Computed values

Rb₂ZrI₃Br₃ (R3̄m), at 2 GPa | hybrid DFT (HSE06) | theoretical VBM–CBM gap 2.64 eV
InGa₃BP₅ (R3m), -2.25% biaxial strain in the (11-20) plane | hybrid DFT (HSE06) (remark: doubtful: the cell may not be fully relaxed) | theoretical VBM–CBM gap 0.84 eV
PbFe₄As₁₀O₂₂ (P1̄) | hybrid DFT (HSE06) (remark: not the ground state) | theoretical VBM–CBM gap 2.48 eV
NbB (niobium monoboride) (I4₁/amd), at 10 GPa | DFT (r2SCAN) | theoretical VBM–CBM gap 0.00 eV [observed: NbB (B_f, Cmcm) at ambient pressure: band gap 0 eV (a metal, no gap)]
MnPt4Zn3 (Pmmm) | hybrid DFT (HSE06) | theoretical VBM–CBM gap 0.00 eV
AuAg4 (Immm) | hybrid DFT (HSE06) | theoretical VBM–CBM gap 0.00 eV
WMo₂SiN₂ (P4mm) | sX-LDA | theoretical VBM–CBM gap 0.00 eV
LaAg₃O₄ (Pm3̄n) | hybrid DFT (HSE06) | theoretical VBM–CBM gap 0.00 eV